- a-In-Ga-O (cation ratio In:Ga = 2:1), O atom (bonded to 3 In and 1 Ga at 2.02 to 2.28 Å), pristine, quenched model 7: LAK on r2SCAN geometries (remark: such values missed their lab check; a learned potential made the glass) quadrupole coupling C_Q of ¹⁷O 1.84 MHz
- amorphous In-Ga-Zn oxide (In:Ga:Zn = 1:2:1), O atom (bonded to 2 In and 2 Zn; 3.10 Å from the defect) at an O vacancy (charge 0; the missing O was bonded to 1 In, 1 Ga and 1 Zn; nearest metals In at 1.3 Å, Ga at 1.7 Å, Zn at 3.2 Å, In at 3.4 Å and Zn at 3.5 Å): HSE06 on r2SCAN geometries (remark: such values missed their lab check; a learned potential made the glass; includes a lasting rearrangement of the glass) quadrupole coupling C_Q of ¹⁷O 1.95 MHz
- a-InGaZnO (In:Ga:Zn = 1:4:1), O atom (bonded to 2 In and 1 Ga; to 2 In, 1 Ga and 1 Zn without the defect; 2.51 Å from the defect) at an O vacancy (charge +2; the missing O was bonded to 1 In and 3 Ga; nearest metals Ga at 2.1 Å, Ga at 2.2 Å, Ga at 2.3 Å, In at 2.5 Å and Ga at 3.1 Å): HSE06 on r2SCAN geometries (remark: such values missed their lab check; a learned potential made the glass; includes a lasting rearrangement of the glass) quadrupole coupling C_Q of ¹⁷O 6.66 MHz
- a-InGaZnO (In:Ga:Zn = 1:1:2), O atom (bonded to 3 In and 1 Ga; 3.61 Å from the defect) at interstitial H (charge -1; as H on metal; nearest metals Zn at 1.6 Å, Ga at 1.8 Å, Zn at 2.9 Å, Ga at 3.0 Å and Ga at 3.3 Å): r²SCAN (remark: such values missed their lab check; a learned potential made the glass; usually not the lowest form at this charge; includes a lasting rearrangement of the glass) quadrupole coupling C_Q of ¹⁷O 1.98 MHz, field-gradient asymmetry η 0.32
- a-Ga-Zn-O (cation ratio Ga:Zn = 2:1), O atom (bonded to 3 Ga; 2.46 Å from the defect) at interstitial H (charge -1; as a hydroxyl; nearest metals Ga at 2.4 Å, Ga at 2.6 Å, Ga at 2.8 Å, Ga at 2.9 Å and Ga at 3.1 Å): r²SCAN (remark: such values missed their lab check; a learned potential made the glass; metals trap two of the electrons) quadrupole coupling C_Q of ¹⁷O 4.15 MHz, field-gradient asymmetry η 0.70
- a-InGaZnO (In:Ga:Zn = 2:1:2), O atom (bonded to 1 In and 3 Zn; 3.59 Å from the defect) at an O vacancy (charge +2; the missing O was bonded to 1 In, 1 Ga and 1 Zn; nearest metals Zn at 2.7 Å, Zn at 2.7 Å, Ga at 2.8 Å, In at 3.1 Å and Ga at 3.6 Å): r²SCAN (remark: such values missed their lab check; a learned potential made the glass; includes a lasting rearrangement of the glass) quadrupole coupling C_Q of ¹⁷O -2.03 MHz, field-gradient asymmetry η 0.77
- a-Ga-Zn-O (cation ratio Ga:Zn = 1:5), O atom (bonded to 4 Zn; 3.87 Å from the defect) at interstitial H (charge -1; as a hydroxyl; nearest metals Zn at 2.4 Å, Zn at 2.5 Å, Zn at 2.5 Å, Zn at 2.8 Å and Zn at 3.1 Å): HSE06 on r2SCAN geometries (remark: such values missed their lab check; a learned potential made the glass; it may ionize in a larger cell; metals trap two of the electrons, and in HSE06 such forms are almost never as stable as charge +1) quadrupole coupling C_Q of ¹⁷O -1.69 MHz
- amorphous In-Ga oxide (In:Ga = 1:2), O atom (bonded to 1 In and 2 Ga; 3.63 Å from the defect) at an O vacancy holding two H (charge +2; as one H on metal and a hydroxyl; the missing O was bonded to 1 In and 2 Ga; nearest metals Ga at 1.9 Å, In at 2.2 Å, Ga at 2.5 Å, Ga at 2.8 Å and Ga at 3.6 Å): HSE06 on r2SCAN geometries (remark: such values missed their lab check; a learned potential made the glass) quadrupole coupling C_Q of ¹⁷O 5.89 MHz